{"compound": "trigonal Ag2 Al2 Cu3", "space_group": "P3m1", "system": "Pd at the Ag position (next to 9 Ag and 3 Al), 25% Pd doping", "method": "optB88-vdW", "DOS within ~0.4 eV of E_F [states/eV per atom]": 0.282}
{"compound": "rhombohedral Ga7 Te10", "space_group": "R32", "system": "Ni at the Ga position (site 1 of 3), sublattice concentration 1/14", "method": "PET-OMat-S+D3(BJ) (machine-learned potential)", "ΔE_sub [eV]": 1.33}
{"compound": "Zr4InGeN2", "space_group": "P-6m2", "system": "(11-20) surface, 4.9 Å film", "method": "DFT (PBEsol)", "surface formation energy [J/m^2]": 1.83}
{"compound": "C15 NbCr2", "space_group": "Fd-3m", "system": "In substituting for Cr, 1 in 16", "method": "r2SCAN meta-GGA", "lattice parameter along the a axis [Å]": 6.976, "average nearest-neighbor distance at the 6-coordinate dopant site [Å]": 2.625, "atomic volume change ΔΩ/Ω_0 [%]": 2.707}
{"compound": "monoclinic Mn1 Pd8 V2", "space_group": "C2/m", "system": "(100) facet, film thickness 13.2 Å", "method": "r2SCAN+rVV10", "vacuum work function [eV]": 4.17}
{"compound": "ilmenite-type ZnTiO3", "space_group": "R-3", "system": "Sb substituting for Zn, 1 in 8", "method": "r2SCAN meta-GGA", "lattice parameter along the a axis [Å]": 5.120, "length of lattice vector c [Å]": 14.00, "average nearest-neighbor distance at the 6-coordinate dopant site [Å]": 2.221, "atomic volume change ΔΩ/Ω_0 [%]": 2.895}
{"compound": "SiN2", "space_group": "Pa-3", "system": "Bi substituting for Si, 1 in 16", "method": "rVV10", "net magnetic moment of the simulation cell (spin only) [Bohr magnetons]": 0.998, "largest local spin magnetic moment μ_spin [Bohr magnetons]": 0.179}
{"compound": "trigonal Mo2 Se8 V1 W1", "space_group": "P3m1", "system": "neutral Se vacancy defect (site 5 of 8), relative to the pure elements, supercell of 36 atoms", "method": "rVV10", "energy of formation [eV]": 2.79}
{"compound": "L12 FePt3", "space_group": "Pm-3m", "system": "Mg substituting for Fe, 1 in 8", "method": "DFT (PBEsol)", "remark": "not the ground state", "lattice parameter along the a axis [Å]": 3.862, "average nearest-neighbor distance at the 12-coordinate dopant site [Å]": 2.762, "atomic volume change ΔΩ/Ω_0 [%]": 0.458}
{"compound": "orthorhombic Mg1 Pt4 Sc1 Si2", "space_group": "Amm2", "system": "neutral Pt vacancy defect (site 2 of 2), relative to the pure elements, supercell of 24 atoms", "method": "optB88-vdW", "remark": "doubtful: it includes the strain energy of another functional's geometry", "energy of formation [eV]": 1.82}
{"compound": "tetragonal As1 Fe2 P1 Sr1", "space_group": "I4mm", "system": "Ga at the As position, sublattice concentration 1/5", "method": "DFT-LDA", "remark": "doubtful: it includes the strain energy of another functional's geometry", "ΔE_sub [eV]": 1.32}
{"compound": "monoclinic Ge1 K3 Se3", "space_group": "C2/m", "system": "neutral F interstitial, 28 atoms per supercell", "method": "M06-SX", "calculated largest eigenvalue gap in the neighborhood of the Fermi level [eV]": 2.040, "net magnetic moment of the simulation cell (spin only) [Bohr magnetons]": 1, "largest local spin magnetic moment μ_spin [Bohr magnetons]": 0.301}